Within optB88-vdW//r2SCAN+rVV10, the reaction [C5H7O2]* + TiCl4 → Cl* + [C5H7O2]TiCl3 at a full inhibitor layer of acetylacetone (enol) (bound by Hacac + NH2* → C5H7O2* + NH3; 3.4 per nm²) on amorphous Si3N4 film surface with NH2 and NH site densities of 4.3 and 4.3 nm⁻², respectively (in-plane cell area 1.16 nm²) (remark: not checked against measurements; a higher saddle may lie on the way; its edge-sharing tetrahedra may be unusually reactive; one patch of a glass that a learned potential made; the slab has a lower form) is found to have a transition-state energy relative to the separated reactants of 2.29 eV and an activation barrier from the adsorbed state of 3.38 eV.

Within rev-vdW-DF2//r2SCAN+rVV10, the reaction [C2H3O2]H* + HfCl4 → [C2H3O2]HfCl3* + HCl at a full inhibitor layer of acetic acid (bound by AcOH + OH* → C2H3O2* + H2O; 3.9 per nm²) on amorphous Ta2O5 with 4.7 OH per 100 Å² of surface (in-plane cell area 1.27 nm²) (remark: not checked against measurements; an unconfirmed saddle; one patch of a glass that a learned potential made; the slab has a lower form) is found to have a transition-state energy relative to the separated reactants of -0.26 eV and an activation barrier from the adsorbed state of 1.27 eV.

Si-substituted Pbca HfO2 (antipolar orthorhombic), Si/(all cations) = 6.25% (film constrained in plane to the (111) net of the polar phase, biaxially strained by 0%, own lowest-energy orientation, alloy modeled by one Hf30Si2O64 SQS) was studied in r2SCAN+rVV10, where its Bader charge of Si (average) equals 3.27 e, its Bader charge of Hf (average) equals 2.73 e and its Bader charge of O (average) equals -1.38 e.

a peroxide defect formed by hole self-trapping (charge state +2) in a-In2O3 (on atoms at most a few Å from an O site at the VB maximum, starting In–O bond distances 2.06/2.15/2.17 Å) was studied in r2SCAN (remark: a learned potential made the glass; not checked against measurements, and a related check on crystals missed; a single hole may be bound too weakly; one site in one model), where its correlation energy U equals -0.24 eV.

Within rev-vdW-DF2//r2SCAN+rVV10, initially bare Ir(100), after adsorbing 20.4 H per nm² (1.18 nm² cell) (remark: r2SCAN+rVV10 missed its lab check on level shifts) is found to have a work function Φ of 5.23 eV and a Δφ vs. the unmodified surface of -0.58 eV.

an unsupported (110) nanosheet comprising 8 cationic layers of orthorhombic Pca21-Hf0.5Zr0.5O2 (polar axis along c, alternating Hf and Zr planes, 2 H2O adsorbed per 37 Å² surface cell on each side) was studied in r2SCAN+rVV10 (remark: not checked against measurements), where its excess energy over the bulk monoclinic (P21/c) polymorph and free H2O molecules at 0 K equals 99.9 meV per cation and its energy of the uncleaved crystal above the bulk monoclinic phase (space group P21/c) equals 39.3 meV per cation.

Within ωB97X-D3(BJ), gaseous InF3(NHMe2)⁻ (doublet, anion of: (dimethylamine)trifluoroindium) is found to have a centre-to-ligand In–F distance of 2.084 angstrom, an interatomic distance d(In-N) of 2.412 angstrom, a smallest ∠(F–In–F) of 111 °, a largest F–In–F bond angle of 118 °, a smallest angle between In–F and In–N bonds at the same In atom of 77 ° and a ∠(F–In–N)_max of 79 °.

Within RPBE//rev-vdW-DF2, Ti(N(CH3)2)2Cl2* + AlI3* → Ti(N(CH3)2)2Cl* + AlClI3* on the Al-terminated Al3Ti(110) surface (remark: this method puts whole depositions too far uphill; a bond is so stretched that an adsorbate may be little more than its pieces) is found to have a reaction energy E_rxn, non-interacting separate adsorbates of 0.63 eV.